Computed values

| Formula | Space group | System | Theory | Minimum optical phonon frequency ω_min at the Γ point (imaginary modes negative) [1/cm] |
|---|---|---|---|---|
| BaF₂ | #225 | on the lattice of SrF2 | PBEsol | 292.0 |